Simulation summary

Ba4Ca2Sr3(010) [C2/m] (thickness t = 10.0 Å) was studied in r2SCAN+SOC, where its calculated E_gap equals 0.00 eV. Within BLYP, a Cd-on-Au substitution (site 1 of 3) in AgAu5Pd2 [Pbam] (sublattice concentration 1/20) is found to have an electronic DOS in a window of about ±0.4 eV centered on the Fermi energy of 0.298 states/eV per atom. Within HSE03, Ta2W2MoN5 [P-6m2] is found to have an electronic DOS in a window of about ±0.4 eV centered on the Fermi energy of 0.324 states/eV per atom. Within HISS, a Se-on-Al substitution in delafossite AlCuO2 [R-3m] (sublattice concentration 1/7) is found to have a calculated widest DOS gap near the Fermi level EF of 2.523 eV, a calculated E_gap (HOMO-LUMO) of 2.523 eV, a total spin magnetic moment of the cell of 1 Bohr magnetons and a highest spin magnetic moment among all atomic sites of 0.372 Bohr magnetons. CuMg5(10-10) [P-62m] (thickness t = 13.8 Å) was studied in r2SCAN meta-GGA (remark: doubtful), where its electronic DOS in a window of about ±0.2 eV centered on the Fermi energy equals 0.379 states/eV per atom. A Mg-on-Mn substitution in BMn2 [I4/mcm] (sublattice concentration 1/16) was studied in r2SCAN meta-GGA (remark: doubtful), where its unit cell dimension a equals 5.129 angstrom, its lattice constant c equals 4.246 angstrom, its mean distance between the dopant and its 15 nearest neighbours equals 2.547 angstrom and its relative change in mean atomic volume equals 8.831 %. Within HSE06 hybrid DFT, an Y-on-Ba substitution in BaO [P42/mnm] (sublattice concentration 1/16) (remark: doubtful) is found to have a total spin magnetic moment of the cell of 0.250 Bohr magnetons and a highest spin magnetic moment among all atomic sites of 0.005 Bohr magnetons. A sheet of Sb6S2Se2Te5 [C2/m] (2 layers) was studied in HISS (remark: doubtful: this k-mesh is coarse for a metal), where its electron affinity χ equals 4.41 eV. Within r2SCAN meta-GGA, Mg2O4Si(010) [Fddd] (thickness t = 4.7 Å) is found to have a surface energy γ of 0.79 J m⁻². Within DFT (PBEsol), O3PtSr [R-3] is found to have a calculated E_gap of 1.41 eV. Within optB88-vdW, Cl10K4OW2 [Fmmm] is found to have an electronic DOS in a window of about ±0.4 eV centered on the Fermi energy of 0.617 states/eV per atom. A Zn-on-Al substitution in Al2CN5Ti8 [P-3m1] (16.7% Zn substitution) was studied in r2SCAN meta-GGA, where its unit cell dimension a equals 2.995 angstrom, its lattice constant c equals 23.38 angstrom, its mean distance between the dopant and its 12 nearest neighbours equals 2.907 angstrom and its relative change in mean atomic volume equals 0.043 %. The (0001) surface of Ir2Rh [P-3m1] (6.6 Å film) was studied in DFT-LDA, where its E_vac − EF equals 5.74 eV. The (010) surface of SrCuInSe3 [P21/m] (8.1 Å film) was studied in HSE06 hybrid DFT, where its surface energy γ equals 0.35 J m⁻². A Hf-on-Zr substitution in SZr [I41md] (sublattice concentration 1/18) was studied in MACE-MPA-0 (machine-learned potential), where its substitution energy E_sub equals 0.27 eV. Within HSE06 hybrid DFT, a neutral Ca monovacancy (2-fold site) in Ca4Ir [Pm-3m] (supercell of 40 atoms) is found to have an electronic DOS in a window of about ±0.4 eV centered on the Fermi energy of 0.506 states/eV per atom.